DFT results

- CrGa (space group P213): LDA (remark: not the ground state; doubtful) DOS within ~0.2 eV of EF 1.048 states/eV per atom
- SrAg2Sn3 (space group P6/mmm): PBEsol+SOC DOS within ~0.2 eV of EF 0.408 states/eV per atom
- W3Ru (space group Fm-3m), lattice fixed to that of Nb3Ru: r2SCAN DOS within ~0.2 eV of EF 1.131 states/eV per atom, ⟨vF⟩ 3.843 10⁵ m/s
- VRu3 (space group Pmm2): HISS DOS within ~0.2 eV of EF 0.658 states/eV per atom, ⟨vF⟩ 4.373 10⁵ m/s
- Heusler NbRu2Al, -1.6% axial strain in the [001] direction: r2SCAN DOS within ~0.2 eV of EF 0.047 states/eV per atom, strain-induced change in total energy 4.383 meV/atom, uniaxial tensile stress (negative in compression) -6.082 GPa
- ScAgZnAl (space group F-43m): LDA (remark: doubtful: the average over energy may be far from the value at the Fermi level itself, and can even change the other way) DOS within ~0.2 eV of EF 0.296 states/eV per atom
- LaRh3Al2 (space group P6/mmm): HSE06 DOS within ~0.2 eV of EF 0.433 states/eV per atom, polycrystalline shear modulus in the Voigt-Reuss-Hill approximation 78.53 GPa, isotropic Young's modulus in the Voigt–Reuss–Hill (VRH) scheme 200.3 GPa, elastic constant C11 254.9 GPa, elastic constant C12 73.57 GPa, elastic constant C13 105.5 GPa
- MnGeAl (space group P4/nmm), lattice fixed to that of MnCoAl: PBEsol+SOC DOS within ~0.2 eV of EF 0.520 states/eV per atom
- CuIn4Sb4S (space group R3m): PBEsol DOS within ~0.2 eV of EF 0.473 states/eV per atom
- Au7Ge (space group Fm-3m): MS-B86bl DOS within ~0.2 eV of EF 0.278 states/eV per atom
- PtPdSn4 (space group P4/mmm): SOGGA DOS within ~0.2 eV of EF 0.351 states/eV per atom
- YTa2Si2C (space group P4/mmm): HISS DOS within ~0.2 eV of EF 0.360 states/eV per atom
- MAX-phase V2GaC: LDA DOS within ~0.2 eV of EF 0.551 states/eV per atom
- Mo2CuAl (space group I4/mmm), lattice fixed to that of V2CuAl: AM05 DOS within ~0.2 eV of EF 0.493 states/eV per atom, ⟨vF⟩ 5.619 10⁵ m/s
- titanium aluminide (space group Cm): AM05 DOS within ~0.2 eV of EF 0.546 states/eV per atom
- CrRh4 (space group I4/m), +1% uniaxial strain along [100]: r2SCAN DOS within ~0.2 eV of EF 0.960 states/eV per atom, spin polarization ratio near the Fermi energy 23.96 %, maximum spin magnetic moment on a single atom 2.872 μ_B, strain-induced change in total energy 1.239 meV/atom, uniaxial tensile stress (negative in compression) 2.887 GPa